Calculated properties

Calculations on an N vacancy near the interface of h-BN on monolayer WSe2 (5.1 Å into the h-BN from interface 1, at a site bonded to 3 B, Fermi level at the VBM of monolayer WSe2, against N2 molecules) with HSE06+D3(BJ) (remark: one site in one model; not checked against measurements) yield a formation energy (q = 0) of 8.29 eV.
With r2SCAN molecular dynamics, we obtain for one impact of a neutral 25 eV Ar atom on α-quartz SiO2(0001), geminal silanol density 9.7 nm⁻², loaded with 5.6 nm⁻² HCl (incident along the normal, aimed at a point 0.1 Å from the highest Si atom, on a line that passes 1.22 Å from Cl 0.6 Å above the top and 0.10 Å from Si 1.1 Å below the top, slab at 0 K, depths below the host's highest atom, negative above it) (remark: one trajectory, not a mean) an instantaneous depth of the bombarding particle 35.9 fs into the trajectory of -0.89 Å, an instantaneous depth of the bombarding particle 47.9 fs into the trajectory of -0.52 Å, an instantaneous depth of the bombarding particle 94.4 fs into the trajectory of -0.68 Å, an instantaneous depth of the bombarding particle 170.9 fs into the trajectory of -1.71 Å, an instantaneous depth of the bombarding particle 212 fs into the trajectory of -2.12 Å and an instantaneous depth of the bombarding particle 289.3 fs into the trajectory of -3.27 Å.
With RPBE, we obtain for W5Si3 (space group I4/mcm) (W5Si3-type structure, in tension along [110], other stresses relaxed) a true tensile stress at 1% strain of 3.57 GPa, a true tensile stress at 2.5% strain of 8.39 GPa, a true tensile stress at 5% strain of 14.9 GPa, a true tensile stress at 7.5% strain of 19.5 GPa and a true tensile stress at 10% strain of 22.6 GPa.
With HSE06 on r2SCAN geometries, we obtain for an O atom (bonded to 1 Ga and 3 Zn; 3.46 Å from the defect) at an O vacancy holding one H (charge +1; as H on metal; the missing O was bonded to 2 Ga and 2 Zn; nearest metals Zn at 1.8 Å, Ga at 1.9 Å, Ga at 2.4 Å, Zn at 2.4 Å and Ga at 3.5 Å) in amorphous mixed oxide of indium, gallium and zinc in the atomic proportions 1:3:6 (remark: such values missed their lab check; a learned potential made the glass) a ¹⁷O quadrupole coupling C_Q (eQV_zz/h) of 3.16 MHz.
With G0W0@ωB97X-D3(BJ)//ωB97X-D3(BJ), we obtain for gaseous Ti(C5Me5)H3 (name: trihydrido(pentamethylcyclopentadienyl)titanium) (remark: not checked against measurements) a BE of occupied level 13 (levels counted from the highest, degeneracies grouped) of 20.3 eV, a BE of occupied level 14 (levels counted from the highest, degeneracies grouped) of 23.1 eV, a BE of occupied level 15 (levels counted from the highest, degeneracies grouped) of 24.6 eV and a BE of occupied level 16 (levels counted from the highest, degeneracies grouped) of 27.4 eV.
With CCSD(T) with measured sublimation enthalpies and rev-vdW-DF2's formation energy of the solid, we obtain for the reaction Ti(N(CH3)2)4(g) + 6 SiH2I2(g) → TiSi2(s) + 4 SiHI3(g) + 4 CH3NCH2(g) + 6 H2(g) a heat of reaction at 298 K (ΔH) of 3.70 eV.
With r²SCAN, we obtain for an In atom (bonded to 6 O; 3.69 Å from the defect) at an O vacancy with one H 2.8 Å away (charge -1; as H on metal; the missing O was bonded to 3 In; the metals nearest to the vacant site are In at 1.6 Å, In at 1.8 Å, In at 2.3 Å, In at 3.2 Å and Ga at 3.6 Å) in amorphous mixed oxide of indium, gallium and zinc in the atomic proportions 3:1:1 (remark: such values missed their lab check, which had only other elements; a learned potential made the glass; it may ionize in a larger cell; metals trap two of the electrons, and in HSE06 such forms are almost never as stable as charge +1) a ¹¹⁵In quadrupolar coupling constant C_Q of -273 MHz and a ηQ of 0.29.
With r2SCAN+rVV10, we obtain for perovskite CaTiO3 with 1 Cd for Ca in 8 formula units (stress-free, space group Pm, pseudocubic axes a ≤ b ≤ c) (remark: not checked against measurements; the perovskite cell's tilts and polarity may come from its cation order) a mean interoctahedral B–X–B bond angle of 153.4 degrees and a maximum absolute deviation of the lattice angles α, β, γ from 90° of 1.0 degrees.
Calculations on a Zn atom (bonded to 4 O; 2.82 Å from the defect) at interstitial H (charge -1; as H on metal; nearest metals Zn at 1.7 Å, Zn at 1.7 Å, Zn at 2.8 Å, Zn at 3.1 Å and Ga at 3.2 Å) in amorphous GaZnO_x (Ga/Zn = 1/1) with r²SCAN (remark: such values missed their lab check; a learned potential made the glass; usually not the lowest form at this charge) yield a ⁶⁷Zn NMR quadrupolar coupling parameter C_Q of -21.1 MHz and a ηQ of 0.89.
With DD-PBE0 on HSE06 geometries, we obtain for Os replacing Si (OsSi) in 4H-SiC (4H polytype, charge -1, spin 1/2, on the hexagonal site of Si, about Cs symmetry, nucleus: Os with 4 C at 2.00 to 2.06 Å, part of the defect and with the most spin) (remark: transition-metal guests' couplings missed their lab check; much of the isotropic part may be the PAW potential's error; the PAW potential made test molecules' isotropic parts too large; the orbital term is left out, and may be large; the isotropic part lacks core polarization) a ¹⁸⁹Os isotropic hyperfine coupling constant of -68.7 MHz.
Calculations on a near-interface interstitial H atom in the Al2SiO5-on-GaN(0001) stack (5.0 Å into the amorphous Al2SiO5 from interface 1, the Ga face, (0001), of GaN against Al2SiO5, bonded to 1 O at charge +1, bonded to 1 Si at charge -1, Fermi level at the VBM of GaN, against H2 molecules) with HISS (remark: one site in one model; the H stays a proton, with its electrons on the stack's own atoms; not checked against measurements) yield a formation energy (q = 0) of 2.24 eV.
Calculations on Mn replacing Mg (MnMg) in MgO (charge +2, spin 3/2, about Oh symmetry, nucleus: Mg with 6 O at 2.06 to 2.13 Å, 3.0 Å from the atom with the most spin, mean of 12 alike) with PBEsol on HSE06 geometries (remark: the isotropic part lacks core polarization) yield an isotropic HFCC of magnesium-25 of -0.72 MHz and a b(²⁵Mg) = (A∥ − a)/2 of -0.21 MHz.
Calculations on N replacing O adjacent to an Y vacancy (NO–VY) in cubic Y2O3 (space group Ia-3) (charge 0, spin 1, on the Y site with 6 O at a mean 2.28 Å, about C1 symmetry, nucleus: Y with 5 O at 2.16 to 2.29 Å and 1 N at 2.70 Å, 2.7 Å from the atom with the most spin) with PBEsol on HSE06 geometries yield an integrated spin magnetization in the atom's Voronoi volume of 0.026 electrons.
Calculations on an ordered monolayer of the sulfonic acid C6H6O3S (R-SO3H → RSO3* + ½ H2, R = phenyl) on pristine Ta(110) (4.35 molecules per nm², 2 per cell) with rev-vdW-DF2 (remark: this kind of calculation missed its lab check) yield a molecular layer thickness, taken as the vertical distance from the uncoated surface's top atom to the layer's top atom, H not counted of 7.2 Å.
Calculations on CH3CH2CHC adsorbed on RuAl(110) exposing both Al and Ru atoms with RPBE//rev-vdW-DF2 (remark: the same calculation in rev-vdW-DF2 missed its lab check) yield a formation energy referenced to gas-phase CH4 and H2 of 3.92 eV.
With HSE, we obtain for a Si dangling bond (backed by three N) with P in place of the Si near the interface of SiO2 on Si3N4 (model 2) (2.3 Å into the amorphous Si3N4 from interface 1) (remark: one site in one model; its depth differs with its charge) a net spin moment, q = -1 of 1 Bohr magnetons, a shortest bond distance from the P atom, to a neighbouring N, charge state -1 of 1.696 Å, an IAO charge on the phosphorus atom (q = -1) of 0.66 e and a max. Hirshfeld spin per atom (P, q = -1) of 0.60 Bohr magnetons.
With rev-vdW-DF2, we obtain for Ni substituting for one Si atom in the top layer of Si/Ti-terminated TiSi(210) (axes b < c < a) a vertical position of Ni above the clean surface's outermost atoms of -0.17 Å, a distance of Ni from the ideal lattice position of 0.17 Å, a minimum Ni–Si interatomic distance of 2.32 Å, a minimum Ni–Ti interatomic distance of 2.43 Å, a partial charge on Ni from Bader analysis of -1.09 e and a largest host-lattice atomic displacement u_max of 0.08 Å.
Calculations on the reaction NH3(g) + Cl* → NH2* + HCl(g) (exchange with a surface group; the molecule's H atom bonds to the surface group's Cl atom, and the rest of the molecule stays on the surface) at a surface Al atom on otherwise clean AlN(11-20) (a neighbouring N bears H, 1.07 nm² cell) with r2SCAN+rVV10 (remark: not checked against measurements) yield an E_ads before reaction (negative = bound) of -1.86 eV and an energy of the separated products relative to the separated reactants of 0.95 eV.
With LAK ΔSCF on r2SCAN geometries, we obtain for the metal atom (of those within 4 Å) whose 1s level changes most at an O vacancy (charge +2) in InGaZnO4 (amorphous, quench rate = 3 K/ps) (remark: not checked against measurements; a learned potential made the glass; some sites aren't minima in HSE06; most sites include a lasting rearrangement of the glass) a 1σ scatter in ΔEB(Ga 2p) over 11 sites where the atom is Ga of 0.54 eV.
With r²SCAN, we obtain for Be replacing Ga adjacent to Mg replacing Ga (BeGa–MgGa) in beta-Ga2O3 (in its lowest form at each charge) (remark: the supercell may bias an open shell's anisotropy; not checked against measurements) a lowest principal value of the elastic dipole tensor for q = -1, EF = E_VBM (positive = expansive) of -7.8 eV, a second-largest principal value of the elastic dipole tensor Pij at q = -1 with the Fermi level at the valence band edge (positive sign for expansion) of -4.1 eV and a P_max(q = -1, EF = E_VBM), largest eigenvalue of the elastic dipole tensor (positive = expansion) of -1.2 eV.
Calculations on an O atom (bonded to 3 Ga at 1.85 to 1.92 Å) in amorphous Ga-Zn oxide (Ga:Zn = 5:1) (defect-free, quenched sample 5) with r²SCAN (remark: such values missed their lab check; a learned potential made the glass) yield a ¹⁷O quadrupole coupling C_Q (eQV_zz/h) of 5.26 MHz and a ηQ of 0.32.
Calculations on 3/4-ML F-covered GaN(0001) (ML = one F per top Ga) after uptake of 5.7 HF per nm² (1.05 nm² cell) with RPBE//r2SCAN+rVV10 (remark: a rebuilt layer, which a real surface needn't reach; the polar slab has an unscreened field) yield a vacuum potential energy step change from the unmodified surface, relative to the deep-slab potential of -0.53 eV.
With r2SCAN on r2SCAN+rVV10 geometries, we obtain for a Cl atom (in Cl2OW; bonded to W) of reacted WOCl4 (split into Cl2OW (on Rh) and 2 × Cl (on Rh)) on pristine Rh(111) (coverage 1.01 per nm²) (remark: other products may be lower) a Q_Bader of Cl (ground state) of -0.51 e, an atoms-in-molecules (AIM) charge on Cl with the core vacancy present and its charge counted of 0.04 e and an extra electrons in the adsorbate's Bader volumes with the core hole relative to the ground state (overestimate of charge transfer) of 0.83.
Calculations on a single Si adatom on bare W-terminated WC(0001) with transition-state theory on RPBE with r2SCAN+rVV10's prefactor (remark: the same calculation in r2SCAN+rVV10 missed its lab check on barriers) yield a hopping rate per path in the easiest direction at 25 °C of 930000 s⁻¹, a hopping rate per path in the easiest direction at 100 °C of 2e+07 s⁻¹, a hopping rate per path in the easiest direction at 250 °C of 6.7e+08 s⁻¹ and a hopping rate per path in the easiest direction at 400 °C of 4.7e+09 s⁻¹.